Relaxed structures from a DFT study of these cases:
- B on C's site with added H near the interface of SiO2 on the polar faces of 4H-SiC
- B on C's site near the interface of SiO2 on the polar faces of 4H-SiC

They can include metastable forms and reference structures, such as a clean host or a free molecule. Learned potentials proposed many of the starting structures, and made any amorphous part.

A periodic cell (BC90H9O63Si120), relaxed in r2SCAN:
283
Lattice="11.0972 0 0 -0.4268 11.089 0 -0.8096 0.6209 25.9901" pbc="T T T"
C 4.06 4.631 0.496
C 4.929 1.63 0.635
C 3.169 7.62 0.616
C 10.849 0.105 0.75
C 7.959 1.035 0.722
C 1.884 2.377 0.746
C 0.97 5.296 0.715
C 6.157 6.858 0.687
C 8.275 9.021 0.69
C 2.315 10.554 0.744
C 10.011 3.046 0.772
C 7.031 3.885 0.763
C 9.182 6.062 0.802
C 0.181 8.283 0.79
C 5.302 9.81 0.77
Si 3.623 2.893 1.221
Si 2.752 5.849 1.158
Si 6.595 2.17 1.332
Si 5.737 5.125 1.281
Si 7.852 7.316 1.341
Si 4.877 8.079 1.32
Si 1.893 8.813 1.329
Si 7.032 10.315 1.256
Si 4.032 11.037 1.347
Si 1.457 0.655 1.365
Si 0.603 3.573 1.369
Si 8.736 4.313 1.376
Si -0.227 6.58 1.423
Si 9.982 9.494 1.365
Si 9.632 1.358 1.48
C 3.618 2.894 3.149
C 2.749 5.839 3.113
C 1.467 0.663 3.246
C 6.595 2.146 3.22
C 0.617 3.604 3.248
C 8.735 4.353 3.249
C 5.728 5.107 3.182
C 7.874 7.314 3.224
C 4.878 8.065 3.204
C 1.902 8.8 3.218
C 9.999 9.516 3.248
C 7.034 10.305 3.178
C 4.034 11.029 3.227
C 9.603 1.381 3.316
C -0.223 6.567 3.277
Si 6.171 0.422 3.844
Si 3.183 1.172 3.841
Si 5.31 3.383 3.825
Si 2.337 4.123 3.805
Si 7.437 5.59 3.844
Si 4.447 6.335 3.812
Si 1.495 7.067 3.841
Si 6.59 8.566 3.827
Si 3.605 9.298 3.848
Si 0.21 1.89 3.909
Si 8.302 2.628 3.872
Si 10.445 4.84 3.88
Si 9.581 7.8 3.88
Si 0.618 10.021 3.87
Si 8.725 10.746 3.888
C 6.171 0.412 5.738
C 3.184 1.166 5.744
C 5.314 3.377 5.726
C 2.338 4.125 5.715
C 7.441 5.592 5.738
C 4.452 6.336 5.719
C 1.492 7.069 5.739
C 6.588 8.561 5.729
C 3.605 9.291 5.741
C 0.203 1.893 5.785
C 8.306 2.63 5.75
C 10.443 4.847 5.76
C 9.583 7.804 5.764
C 0.621 10.026 5.767
C 8.723 10.751 5.771
Si 6.598 2.137 6.345
Si 1.483 0.665 6.398
Si 9.582 1.392 6.38
Si 3.607 2.894 6.358
Si 0.639 3.626 6.374
Si 8.73 4.359 6.364
Si 5.728 5.106 6.354
Si 2.76 5.839 6.376
Si -0.217 6.575 6.367
Si 7.863 7.324 6.359
Si 4.883 8.059 6.365
Si 1.906 8.792 6.383
Si 10.01 9.528 6.395
Si 7.014 10.274 6.39
Si 4.035 11.009 6.362
C 6.615 2.133 8.223
C 3.617 2.883 8.248
C 8.735 4.359 8.241
C 5.723 5.107 8.241
C -0.214 6.581 8.244
C 7.859 7.331 8.237
C 1.482 0.671 8.293
C 9.583 1.391 8.254
C 0.644 3.629 8.256
C 2.757 5.835 8.278
C 4.883 8.056 8.262
C 1.905 8.793 8.275
C 10.01 9.535 8.281
C 7.012 10.278 8.285
C 4.035 10.995 8.255
Si 4.927 1.624 8.805
Si 7 3.866 8.834
Si 9.162 6.116 8.829
Si 7.884 0.915 8.917
Si 1.907 2.405 8.926
Si 10.038 3.108 8.853
Si 4.031 4.601 8.921
Si 1.049 5.347 8.915
Si 6.161 6.826 8.892
Si 3.185 7.561 8.92
Si 0.195 8.3 8.904
Si 8.294 9.046 8.907
Si 5.308 9.771 8.927
Si 2.329 10.517 8.919
Si -0.662 11.266 8.912
H 4.005 2.044 10.197
C 10.037 3.102 10.715
C 7.001 3.879 10.683
C 9.159 6.129 10.68
C 7.883 0.927 10.829
C 4.021 4.625 10.843
C 1.04 5.348 10.827
C 6.161 6.822 10.791
C 3.18 7.57 10.829
C 0.179 8.291 10.796
C 8.287 9.05 10.802
C 5.305 9.751 10.834
C 2.296 10.499 10.808
C -0.669 11.277 10.805
B 4.861 1.627 10.909
C 1.882 2.428 10.855
Si 8.733 4.371 11.114
Si 1.469 0.677 11.423
Si 5.765 5.092 11.401
Si -0.268 6.566 11.409
Si 7.874 7.303 11.397
Si 1.875 8.79 11.431
Si 10.005 9.545 11.405
Si 7.006 10.283 11.447
Si 9.585 1.427 11.459
Si 6.638 2.21 11.458
Si 0.579 3.631 11.47
Si 2.748 5.856 11.47
Si 4.896 8.044 11.474
Si 3.987 10.927 11.52
Si 3.536 2.974 11.628
C 8.73 4.342 12.841
C 1.471 0.678 13.283
C 5.805 5.078 13.287
C -0.297 6.537 13.313
C 7.89 7.273 13.296
C 1.865 8.793 13.31
C 10.006 9.561 13.276
C 7.01 10.28 13.338
C 9.578 1.454 13.442
C 6.62 2.18 13.406
C 0.55 3.63 13.429
C 2.767 5.859 13.382
C 4.908 8.046 13.422
C 4.004 10.952 13.447
C 3.558 2.936 13.551
Si 7.627 5.441 13.815
Si 8.351 2.882 13.903
Si 10.183 4.798 13.872
Si 4.541 6.294 13.943
Si 1.406 7.075 13.92
Si 9.584 7.819 13.863
Si 0.607 10.044 13.903
Si 8.718 10.78 13.941
Si 6.158 0.425 13.978
Si 3.155 1.134 13.996
Si 0.217 1.875 14.009
Si 5.349 3.414 13.998
Si 6.65 8.527 13.976
Si 2.217 4.208 14.091
Si 3.543 9.203 14.063
C 8.713 4.413 15.167
H 1.245 7.148 15.367
O 9.525 7.952 15.495
O 6.049 0.439 15.597
O 2.947 1.012 15.627
O 5.526 3.629 15.628
O 4.77 6.157 15.575
O 6.975 8.568 15.611
O 0.652 10.211 15.552
O 8.722 10.525 15.576
O 0.421 1.662 15.672
O 1.937 4.502 15.699
O 3.306 8.916 15.676
Si 8.473 9.014 16.146
Si 1.515 0.541 16.245
H 8.693 4.455 16.253
Si 5.169 4.914 16.549
H 10.391 1.766 17.105
Si 2.374 5.131 17.135
O 2.421 6.745 17.142
Si 3.065 8.237 17.142
Si 6.211 0.75 17.158
O 7.441 1.783 17.323
O 3.856 4.553 17.422
O 6.249 5.295 17.684
O 8.741 8.966 17.715
O 4.877 1.463 17.761
O 4.532 8.169 17.805
O 1.206 11.506 17.846
O 6.062 10.406 17.88
O 10.009 1.544 17.966
O 2.084 9.11 18.09
Si 8.594 2.159 18.391
O 1.482 4.572 18.363
O 8.701 3.781 18.524
O 8.938 6.487 18.708
Si 5.564 9.065 18.651
Si 8.379 7.993 18.951
Si 1.466 10.33 18.959
O 6.768 8.069 19.062
Si 4.549 2.215 19.163
O 2.984 2.591 19.301
Si 5.869 5.045 19.281
O 5.476 3.488 19.436
Si 8.691 5.082 19.493
Si 1.872 3.689 19.68
O 0.049 10.02 19.658
O 8.146 1.454 19.781
H 4.817 5.934 19.762
O 4.832 9.549 19.993
O 0.519 2.982 20.224
O 7.22 5.237 20.155
O 2.49 10.676 20.189
O 4.966 1.159 20.305
O 9.035 8.593 20.287
O 9.798 4.871 20.644
Si 4.045 10.764 20.685
Si 10.079 9.699 20.826
O 2.428 4.641 20.9
Si 8.655 1.171 21.282
Si -0.53 3.605 21.307
O 9.244 10.995 21.319
O 9.499 2.485 21.736
O 1.047 6.703 21.752
O -0.238 9.034 22.081
O 7.338 0.93 22.213
Si 1.639 5.252 22.185
O 4.508 10.662 22.235
O 0.393 4.229 22.509
Si 0.188 7.642 22.755
Si 5.614 11.52 23.071
O 9.959 6.798 23.195
O 2.52 5.521 23.517
O 5.217 1.572 23.832
O 1.136 7.917 24.046
O 8.829 4.459 24.09
O 4.095 3.7 24.212
O 9.769 2.031 24.31
O 5.079 5.985 24.302
O 3.934 8.177 24.258
O 6.675 8.243 24.266
O 2.388 10.113 24.323
O 8.705 10.373 24.321
O 6.156 10.65 24.308
O -0.003 11.23 24.321
O 2.615 1.58 24.355
Si 9.586 5.876 24.462
Si 3.675 5.176 24.603
Si 4.067 2.204 24.742
Si 5.32 7.509 24.809
Si 2.44 8.558 24.757
Si 7.314 9.666 24.827
Si 1.496 11.314 24.892
Si 9.631 11.622 24.876
Si 8.798 3.119 25.034
O 7.447 2.135 25.313
O -0.097 5.662 25.275
O 8.545 6.763 25.344
H 0.992 3.009 25.64
H 6.254 4.495 25.658
H -0.65 8.857 25.684
H 4.46 10.441 25.668

A periodic cell (BC90H9O63Si120), relaxed in r2SCAN:
283
Lattice="11.0972 0 0 -0.4268 11.089 0 -0.8096 0.6209 25.9901" pbc="T T T"
C 4.063 4.637 0.497
C 4.933 1.636 0.637
C 3.173 7.627 0.618
C 7.962 1.041 0.725
C 1.887 2.383 0.747
C 0.973 5.303 0.716
C 6.16 6.865 0.69
C 8.278 9.027 0.692
C 2.319 10.561 0.746
C 10.852 0.112 0.752
C 10.014 3.052 0.773
C 7.034 3.891 0.765
C 9.185 6.068 0.803
C 0.185 8.29 0.792
C 5.305 9.817 0.773
Si 3.627 2.9 1.223
Si 2.755 5.855 1.16
Si 6.597 2.176 1.336
Si 5.74 5.132 1.284
Si 7.855 7.322 1.343
Si 4.879 8.086 1.323
Si 1.897 8.82 1.332
Si 7.035 10.321 1.26
Si 1.461 0.662 1.367
Si 0.606 3.58 1.37
Si 8.739 4.319 1.377
Si -0.224 6.587 1.424
Si 9.985 9.5 1.367
Si 4.035 11.043 1.351
Si 9.635 1.365 1.482
C 2.752 5.846 3.114
C 1.471 0.669 3.248
C 6.597 2.152 3.223
C 3.621 2.9 3.151
C 0.619 3.61 3.248
C 8.737 4.359 3.249
C 5.73 5.114 3.184
C 7.877 7.32 3.226
C 4.88 8.073 3.208
C 1.907 8.807 3.221
C 10.002 9.522 3.249
C 7.036 10.312 3.181
C 4.037 11.037 3.23
C 9.605 1.388 3.317
C -0.22 6.574 3.278
Si 6.173 0.429 3.849
Si 3.187 1.179 3.845
Si 5.312 3.389 3.829
Si 2.34 4.13 3.806
Si 7.439 5.595 3.845
Si 4.45 6.342 3.815
Si 1.498 7.075 3.842
Si 6.593 8.572 3.829
Si 0.213 1.897 3.908
Si 8.304 2.635 3.874
Si 10.447 4.846 3.879
Si 9.583 7.805 3.88
Si 3.608 9.308 3.856
Si 0.621 10.028 3.871
Si 8.728 10.752 3.888
C 6.174 0.419 5.742
C 3.187 1.175 5.748
C 5.315 3.383 5.73
C 2.34 4.133 5.715
C 7.443 5.597 5.739
C 4.455 6.345 5.723
C 1.494 7.078 5.739
C 6.591 8.566 5.73
C 0.206 1.899 5.784
C 8.307 2.635 5.751
C 10.445 4.854 5.759
C 9.585 7.809 5.764
C 3.61 9.305 5.752
C 0.623 10.032 5.767
C 8.726 10.756 5.771
Si 1.487 0.67 6.396
Si 9.585 1.398 6.376
Si 6.598 2.143 6.356
Si 3.608 2.902 6.364
Si 0.64 3.633 6.37
Si 8.731 4.363 6.363
Si 5.73 5.111 6.357
Si 2.762 5.848 6.374
Si -0.215 6.581 6.365
Si 7.865 7.328 6.359
Si 4.886 8.069 6.369
Si 1.91 8.802 6.386
Si 10.012 9.533 6.394
Si 7.016 10.279 6.39
Si 4.04 11.028 6.383
C 6.605 2.137 8.226
C 8.736 4.363 8.242
C 5.727 5.11 8.246
C -0.212 6.587 8.244
C 7.862 7.332 8.237
C 1.485 0.672 8.289
C 9.586 1.393 8.25
C 3.601 2.905 8.25
C 0.642 3.634 8.25
C 2.756 5.85 8.274
C 4.888 8.068 8.267
C 1.91 8.804 8.279
C 10.013 9.536 8.28
C 7.016 10.28 8.286
C 4.04 11.029 8.28
Si 10.039 3.11 8.846
Si 7.003 3.857 8.833
Si 9.165 6.117 8.828
Si 7.884 0.918 8.901
Si 4.895 1.69 8.887
Si 1.906 2.407 8.909
Si 4.024 4.613 8.912
Si 1.051 5.351 8.908
Si 6.163 6.83 8.891
Si 3.188 7.572 8.917
Si 0.201 8.304 8.903
Si 8.298 9.045 8.905
Si 5.307 9.79 8.93
Si 2.343 10.53 8.924
Si -0.657 11.266 8.906
C 10.038 3.095 10.711
C 7.007 3.844 10.691
C 9.165 6.12 10.68
C 7.935 0.887 10.817
C 1.846 2.409 10.821
C 4.01 4.622 10.828
C 1.044 5.345 10.823
C 6.164 6.811 10.791
C 3.188 7.572 10.828
C 0.192 8.291 10.796
C 8.298 9.033 10.802
C 5.314 9.759 10.84
C 2.325 10.509 10.817
C -0.653 11.261 10.801
B 4.878 1.637 10.875
Si 8.738 4.363 11.115
Si 1.476 0.662 11.418
Si 5.765 5.076 11.395
Si -0.26 6.564 11.406
Si 7.879 7.29 11.397
Si 1.891 8.796 11.431
Si 10.014 9.535 11.404
Si 7.024 10.26 11.449
Si 9.62 1.414 11.458
Si 6.757 2.143 11.48
Si 3.46 2.956 11.534
Si 0.573 3.631 11.463
Si 2.752 5.859 11.463
Si 4.902 8.044 11.474
H 5.113 2.562 11.589
Si 4.016 10.946 11.553
C 8.74 4.334 12.842
C 1.48 0.674 13.278
C 5.812 5.068 13.28
C -0.287 6.534 13.311
C 7.898 7.264 13.297
C 1.876 8.791 13.311
C 10.017 9.554 13.276
C 7.023 10.271 13.34
C 9.594 1.447 13.44
C 6.652 2.167 13.419
C 0.557 3.626 13.421
C 2.775 5.857 13.375
C 4.917 8.042 13.423
C 3.557 2.928 13.496
C 4.017 10.951 13.466
Si 7.635 5.432 13.814
Si 8.373 2.878 13.917
Si 10.194 4.797 13.87
Si 4.548 6.287 13.938
Si 1.416 7.072 13.917
Si 9.593 7.812 13.863
Si 0.618 10.041 13.902
Si 8.732 10.772 13.943
Si 6.176 0.413 13.991
Si 3.161 1.139 13.988
Si 0.229 1.871 14.006
Si 5.35 3.404 13.978
Si 6.659 8.518 13.979
Si 2.231 4.2 14.074
Si 3.552 9.198 14.069
C 8.729 4.413 15.171
H 1.255 7.142 15.365
O 9.535 7.946 15.495
O 0.668 10.213 15.55
O 6.071 0.42 15.608
O 2.954 1.03 15.62
O 5.509 3.608 15.611
O 4.78 6.144 15.569
O 6.985 8.562 15.614
O 8.734 10.519 15.577
O 0.428 1.66 15.669
O 1.958 4.49 15.686
O 3.314 8.91 15.681
Si 8.484 9.008 16.148
Si 1.527 0.545 16.242
H 8.712 4.459 16.256
Si 5.174 4.895 16.538
H 10.397 1.756 17.102
Si 2.384 5.12 17.126
O 2.433 6.734 17.137
Si 3.072 8.229 17.145
Si 6.221 0.742 17.168
O 7.444 1.784 17.329
O 3.865 4.543 17.419
O 6.263 5.268 17.667
O 8.75 8.961 17.716
O 4.881 1.453 17.759
O 4.539 8.167 17.809
O 1.222 11.502 17.843
O 6.074 10.402 17.895
O 10.013 1.529 17.962
O 2.086 9.098 18.091
Si 8.604 2.154 18.393
O 1.489 4.561 18.352
O 8.724 3.777 18.521
O 8.95 6.483 18.708
Si 5.573 9.058 18.658
Si 8.389 7.988 18.952
Si 1.474 10.324 18.957
O 6.777 8.059 19.062
Si 4.553 2.206 19.162
O 2.989 2.586 19.303
Si 5.879 5.032 19.267
O 5.483 3.477 19.433
Si 8.703 5.077 19.49
Si 1.878 3.687 19.676
H 4.829 5.929 19.738
O 0.054 10.022 19.655
O 8.155 1.455 19.783
O 4.841 9.537 20.003
O 7.228 5.227 20.143
O 0.523 2.982 20.221
O 2.499 10.667 20.187
O 4.973 1.149 20.302
O 9.043 8.591 20.288
O 9.804 4.869 20.647
Si 4.053 10.755 20.688
Si 10.086 9.698 20.825
O 2.431 4.644 20.892
Si 8.662 1.17 21.285
Si -0.522 3.603 21.308
O 9.248 10.992 21.319
O 9.508 2.482 21.739
O 1.052 6.703 21.75
O -0.228 9.035 22.079
O 7.343 0.93 22.213
Si 1.647 5.253 22.182
O 4.514 10.662 22.239
O 0.403 4.227 22.508
Si 0.195 7.643 22.755
Si 5.619 11.523 23.073
O 9.964 6.802 23.195
O 2.529 5.522 23.512
O 5.219 1.575 23.831
O 1.143 7.919 24.045
O 8.833 4.465 24.09
O 4.105 3.705 24.215
O 9.771 2.036 24.312
O 5.083 5.992 24.304
O 3.938 8.184 24.261
O 6.679 8.249 24.269
O 2.389 10.118 24.324
O 8.709 10.379 24.323
O 6.16 10.656 24.312
O 0 11.238 24.322
O 2.62 1.587 24.357
Si 9.591 5.882 24.463
Si 3.68 5.181 24.604
Si 4.072 2.209 24.745
Si 5.324 7.516 24.812
Si 2.444 8.564 24.759
Si 7.319 9.672 24.831
Si 1.5 11.321 24.894
Si 9.635 11.628 24.878
Si 8.8 3.126 25.036
O 7.448 2.143 25.315
O -0.093 5.668 25.276
O 8.55 6.77 25.344
H 0.996 3.015 25.641
H 6.255 4.5 25.661
H -0.644 8.865 25.686
H 4.462 10.447 25.671

A periodic cell (BC90H9O63Si120, charge -1, net moment 1 μB), relaxed in r2SCAN:
283
Lattice="11.0972 0 0 -0.4268 11.089 0 -0.8096 0.6209 25.9901" pbc="T T T"
C 4.059 4.633 0.496
C 4.929 1.632 0.636
C 3.168 7.623 0.616
C 7.959 1.038 0.725
C 1.884 2.38 0.746
C 0.969 5.299 0.717
C 6.156 6.861 0.688
C 8.273 9.025 0.69
C 2.315 10.558 0.745
C 10.848 0.109 0.75
C 10.011 3.049 0.772
C 7.031 3.888 0.764
C 9.181 6.065 0.803
C 0.18 8.287 0.79
C 5.301 9.813 0.771
Si 3.623 2.896 1.227
Si 2.752 5.851 1.163
Si 6.594 2.173 1.339
Si 5.737 5.127 1.287
Si 7.851 7.319 1.345
Si 4.876 8.083 1.325
Si 1.892 8.816 1.334
Si 7.031 10.319 1.264
Si 1.457 0.659 1.37
Si 0.603 3.576 1.374
Si 8.735 4.316 1.381
Si -0.228 6.583 1.426
Si 9.981 9.497 1.369
Si 4.032 11.04 1.353
Si 9.631 1.362 1.485
C 3.618 2.897 3.15
C 2.749 5.842 3.112
C 1.467 0.666 3.247
C 6.594 2.149 3.222
C 0.617 3.607 3.248
C 8.735 4.355 3.25
C 5.728 5.11 3.183
C 7.874 7.318 3.224
C 4.877 8.069 3.205
C 1.902 8.803 3.219
C 9.998 9.519 3.248
C 7.033 10.31 3.181
C 4.033 11.033 3.228
C 9.602 1.385 3.317
C -0.223 6.57 3.277
Si 3.183 1.176 3.85
Si 5.309 3.385 3.836
Si 2.338 4.125 3.813
Si 7.437 5.593 3.85
Si 4.447 6.338 3.817
Si 1.495 7.07 3.845
Si 6.59 8.57 3.833
Si 6.17 0.427 3.855
Si 0.21 1.894 3.913
Si 8.299 2.631 3.881
Si 10.445 4.842 3.885
Si 9.58 7.803 3.884
Si 3.604 9.302 3.856
Si 0.618 10.025 3.875
Si 8.724 10.749 3.894
C 6.169 0.417 5.742
C 3.184 1.171 5.746
C 5.313 3.38 5.73
C 2.341 4.126 5.717
C 7.441 5.595 5.738
C 4.453 6.339 5.718
C 1.492 7.071 5.737
C 6.588 8.566 5.73
C 3.605 9.297 5.743
C 0.203 1.897 5.784
C 8.302 2.633 5.753
C 10.444 4.849 5.76
C 9.583 7.807 5.764
C 0.621 10.029 5.767
C 8.723 10.755 5.772
Si 1.484 0.67 6.404
Si 9.581 1.397 6.385
Si 6.592 2.14 6.371
Si 3.611 2.894 6.381
Si 0.642 3.628 6.381
Si 8.73 4.361 6.37
Si 5.728 5.107 6.361
Si 2.762 5.84 6.381
Si -0.216 6.577 6.371
Si 7.863 7.327 6.365
Si 4.881 8.063 6.369
Si 1.906 8.795 6.387
Si 10.009 9.533 6.401
Si 7.011 10.28 6.4
Si 4.034 11.019 6.383
C 6.598 2.135 8.235
C 8.737 4.363 8.241
C 5.726 5.11 8.241
C -0.212 6.583 8.243
C 7.86 7.336 8.238
C 1.482 0.673 8.29
C 9.584 1.396 8.251
C 3.614 2.887 8.263
C 0.649 3.629 8.256
C 2.76 5.838 8.277
C 4.884 8.058 8.258
C 1.904 8.792 8.272
C 10.009 9.539 8.281
C 7.01 10.286 8.289
C 4.029 11.005 8.26
Si 6.999 3.861 8.838
Si 9.162 6.118 8.832
Si 7.878 0.931 8.923
Si 4.899 1.639 8.928
Si 1.923 2.404 8.936
Si 10.043 3.111 8.855
Si 4.034 4.598 8.928
Si 1.054 5.346 8.915
Si 6.161 6.829 8.894
Si 3.186 7.563 8.92
Si 0.195 8.302 8.905
Si 8.29 9.054 8.914
Si 5.298 9.781 8.928
Si 2.331 10.519 8.916
Si -0.66 11.272 8.913
C 10.052 3.109 10.716
C 7.02 3.899 10.683
C 9.166 6.137 10.68
C 7.917 0.944 10.824
C 1.896 2.418 10.844
C 4.033 4.626 10.838
C 1.049 5.347 10.825
C 6.165 6.826 10.79
C 3.182 7.568 10.827
C 0.176 8.291 10.794
C 8.281 9.063 10.802
C 5.293 9.746 10.824
C 2.279 10.488 10.799
C -0.661 11.279 10.802
B 4.897 1.635 10.905
Si 8.747 4.379 11.118
Si 1.475 0.678 11.418
Si 5.771 5.094 11.401
Si -0.261 6.567 11.405
Si 7.876 7.315 11.394
Si 1.873 8.785 11.427
Si 10.001 9.551 11.402
Si 9.602 1.431 11.457
Si 6.693 2.232 11.492
Si 0.602 3.626 11.466
Si 2.762 5.847 11.466
Si 4.899 8.047 11.47
Si 6.984 10.316 11.458
Si 3.961 10.911 11.519
Si 3.593 2.915 11.555
H 5.725 0.853 11.788
C 8.747 4.351 12.845
C 1.473 0.682 13.281
C 5.815 5.09 13.29
C -0.288 6.543 13.308
C 7.897 7.28 13.294
C 1.865 8.79 13.307
C 10.012 9.567 13.275
C 7.024 10.277 13.343
C 9.588 1.462 13.443
C 6.659 2.22 13.442
C 0.564 3.634 13.425
C 2.775 5.861 13.377
C 4.911 8.054 13.422
C 3.572 2.937 13.527
C 3.976 10.943 13.454
Si 7.64 5.449 13.813
Si 6.157 0.438 13.914
Si 8.369 2.899 13.922
Si 10.201 4.808 13.868
Si 4.546 6.303 13.936
Si 1.413 7.073 13.911
Si 9.592 7.825 13.856
Si 0.614 10.049 13.896
Si 8.722 10.787 13.939
Si 3.158 1.145 13.988
Si 0.223 1.88 14.002
Si 5.356 3.423 13.992
Si 6.656 8.535 13.973
Si 2.243 4.199 14.072
Si 3.54 9.209 14.061
C 8.742 4.437 15.172
H 1.253 7.142 15.359
O 9.535 7.957 15.491
O 0.664 10.215 15.549
O 6.04 0.446 15.559
O 2.944 1.039 15.627
O 5.514 3.644 15.632
O 4.761 6.173 15.576
O 6.982 8.566 15.615
O 8.731 10.532 15.579
O 0.414 1.663 15.672
O 1.96 4.497 15.69
O 3.304 8.916 15.679
Si 8.48 9.019 16.136
Si 1.518 0.55 16.234
H 8.728 4.49 16.258
Si 5.166 4.93 16.543
Si 6.201 0.748 17.113
H 10.38 1.739 17.085
Si 2.376 5.132 17.123
O 2.409 6.747 17.148
Si 3.06 8.235 17.136
O 7.43 1.781 17.312
O 3.862 4.576 17.438
O 4.873 1.456 17.746
O 6.251 5.312 17.68
O 8.751 8.968 17.709
O 4.523 8.164 17.811
O 1.205 11.51 17.841
O 6.055 10.406 17.85
O 10.001 1.542 17.956
O 2.082 9.108 18.092
Si 8.584 2.154 18.376
O 1.48 4.57 18.352
O 8.695 3.776 18.523
Si 5.565 9.072 18.631
O 8.936 6.486 18.704
Si 8.38 7.995 18.938
Si 1.468 10.335 18.949
Si 4.554 2.216 19.142
O 6.769 8.078 19.052
O 2.99 2.596 19.294
Si 5.868 5.047 19.269
O 5.485 3.487 19.417
Si 8.686 5.08 19.484
Si 1.875 3.692 19.666
O 0.054 10.025 19.66
O 8.144 1.452 19.772
H 4.818 5.93 19.767
O 4.846 9.563 19.982
O 0.523 2.982 20.216
O 7.218 5.238 20.151
O 2.495 10.681 20.18
O 4.968 1.169 20.296
O 9.038 8.59 20.279
O 9.796 4.869 20.636
Si 4.051 10.772 20.67
Si 10.078 9.697 20.819
O 2.426 4.643 20.892
Si 8.654 1.171 21.272
Si -0.529 3.603 21.295
O 9.239 10.991 21.313
O 9.503 2.482 21.727
O 1.046 6.703 21.75
O -0.242 9.032 22.078
O 7.338 0.935 22.208
Si 1.64 5.25 22.179
O 4.508 10.671 22.225
O 0.392 4.227 22.5
Si 0.188 7.642 22.754
Si 5.614 11.524 23.065
O 9.959 6.798 23.195
O 2.52 5.516 23.511
O 5.216 1.573 23.831
O 1.138 7.919 24.042
O 8.83 4.46 24.089
O 4.098 3.701 24.212
O 9.767 2.033 24.309
O 5.075 5.99 24.3
O 3.932 8.181 24.259
O 6.673 8.246 24.268
O 2.384 10.115 24.323
O 8.703 10.378 24.322
O 6.155 10.651 24.299
O -0.004 11.236 24.322
O 2.617 1.582 24.356
Si 9.586 5.877 24.464
Si 3.673 5.177 24.605
Si 4.068 2.207 24.746
Si 5.318 7.512 24.813
Si 2.439 8.561 24.761
Si 7.312 9.671 24.83
Si 1.496 11.318 24.896
Si 9.63 11.626 24.879
Si 8.797 3.122 25.038
O 7.446 2.138 25.314
O -0.096 5.667 25.275
O 8.543 6.763 25.343
H 0.993 3.012 25.641
H 6.253 4.496 25.66
H -0.651 8.861 25.685
H 4.46 10.445 25.669
